TaIrCu (Cmcm, #63) was studied in LDA, where its ΔEf equals -0.4 eV/atom. Within r2SCAN+rVV10, Zr2GaC MAX phase is found to have a ΔEf of -0.9 eV/atom.